At the a collision-limit estimate on r2SCAN-D4//PBE0-D3(BJ) level, the gas-phase reaction Ti(iPr)Cl3 → TiCl3 + iPr (remark: not checked against measurements) shows a maximum possible log10 k∞ at 200 °C, k∞ in s⁻¹ of -2.7, a maximum possible log10 k∞ at 300 °C, k∞ in s⁻¹ of 1.1 and a maximum possible log10 k∞ at 400 °C, k∞ in s⁻¹ of 3.7.

According to a collision-limit estimate on ωB97M-V//PBE0-D3(BJ), the gas-phase reaction NbCl2 → NbCl + Cl (remark: not checked against measurements) has a maximum possible log10 k∞ at 200 °C, k∞ in s⁻¹ of -37.9, a maximum possible log10 k∞ at 300 °C, k∞ in s⁻¹ of -28.4 and a maximum possible log10 k∞ at 400 °C, k∞ in s⁻¹ of -21.8.

According to a collision-limit estimate on CCSD(T)//PBE0-D3(BJ), the gas-phase reaction Ge(EtCp)2 → Ge(EtCp) + EtCp (remark: not checked against measurements) has a maximum possible log10 k∞ at 200 °C, k∞ in s⁻¹ of -9.0, a maximum possible log10 k∞ at 300 °C, k∞ in s⁻¹ of -3.8 and a maximum possible log10 k∞ at 400 °C, k∞ in s⁻¹ of -0.1.

At the a collision-limit estimate on CCSD(T)//PBE0-D3(BJ) level, the gas-phase reaction SnMe2(OH)2 → SnMe2(OH) + OH (remark: not checked against measurements) shows a maximum possible log10 k∞ at 200 °C, k∞ in s⁻¹ of -26.1, a maximum possible log10 k∞ at 300 °C, k∞ in s⁻¹ of -18.4 and a maximum possible log10 k∞ at 400 °C, k∞ in s⁻¹ of -13.0.

At the a collision-limit estimate on CCSD(T)//PBE0-D3(BJ) level, the gas-phase reaction Mo(CO)3 → Mo(CO)2 + CO (remark: not checked against measurements) shows a maximum possible log10 k∞ at 200 °C, k∞ in s⁻¹ of -8.5, a maximum possible log10 k∞ at 300 °C, k∞ in s⁻¹ of -3.7 and a maximum possible log10 k∞ at 400 °C, k∞ in s⁻¹ of -0.4.

At the a collision-limit estimate on r2SCAN-D4//PBE0-D3(BJ) level, the gas-phase reaction [Ca(OH)2]2 → 2 Ca(OH)2 (remark: not checked against measurements) shows a maximum possible log10 k∞ at 200 °C, k∞ in s⁻¹ of -10.4, a maximum possible log10 k∞ at 300 °C, k∞ in s⁻¹ of -5.6 and a maximum possible log10 k∞ at 400 °C, k∞ in s⁻¹ of -2.3.

At the a collision-limit estimate on ωB97M(2)//PBE0-D3(BJ) level, the gas-phase reaction Li(EtCp) → Li + EtCp (remark: not checked against measurements) shows a maximum possible log10 k∞ at 200 °C, k∞ in s⁻¹ of -20.8, a maximum possible log10 k∞ at 300 °C, k∞ in s⁻¹ of -14.2 and a maximum possible log10 k∞ at 400 °C, k∞ in s⁻¹ of -9.5.

At the a collision-limit estimate on r2SCAN-D4//PBE0-D3(BJ) level, the gas-phase reaction Si(NMe2)4 → Si(NMe2)3 + NMe2 (remark: not checked against measurements) shows a maximum possible log10 k∞ at 200 °C, k∞ in s⁻¹ of -19.5, a maximum possible log10 k∞ at 300 °C, k∞ in s⁻¹ of -12.4 and a maximum possible log10 k∞ at 400 °C, k∞ in s⁻¹ of -7.4.

At the a collision-limit estimate on r2SCAN-D4//PBE0-D3(BJ) level, the gas-phase reaction Mo(NtBu)2(NMe2)2 → Mo(NtBu)2(NMe2) + NMe2 (remark: not checked against measurements) shows a maximum possible log10 k∞ at 200 °C, k∞ in s⁻¹ of -12.5, a maximum possible log10 k∞ at 300 °C, k∞ in s⁻¹ of -6.8 and a maximum possible log10 k∞ at 400 °C, k∞ in s⁻¹ of -2.7.

According to a collision-limit estimate on ωB97M(2)//PBE0-D3(BJ), the gas-phase reaction P(NMe2)2 → P(NMe2) + NMe2 (remark: not checked against measurements) has a maximum possible log10 k∞ at 200 °C, k∞ in s⁻¹ of -11.1, a maximum possible log10 k∞ at 300 °C, k∞ in s⁻¹ of -6.0 and a maximum possible log10 k∞ at 400 °C, k∞ in s⁻¹ of -2.3.

At the a collision-limit estimate on ωB97M-V//PBE0-D3(BJ) level, the gas-phase reaction MnCp(CO)2(NCMe) → MnCp(CO)(NCMe) + CO (NCMe: acetonitrile) (remark: not checked against measurements; unsure, as CCSD(T) disagrees) shows a maximum possible log10 k∞ at 200 °C, k∞ in s⁻¹ of 4.1, a maximum possible log10 k∞ at 300 °C, k∞ in s⁻¹ of 6.8 and a maximum possible log10 k∞ at 400 °C, k∞ in s⁻¹ of 8.7.

According to a collision-limit estimate on ωB97M(2)//PBE0-D3(BJ), the gas-phase reaction GeMe3(OEt) → GeMe3 + OEt (remark: not checked against measurements) has a maximum possible log10 k∞ at 200 °C, k∞ in s⁻¹ of -24.3, a maximum possible log10 k∞ at 300 °C, k∞ in s⁻¹ of -16.6 and a maximum possible log10 k∞ at 400 °C, k∞ in s⁻¹ of -11.2.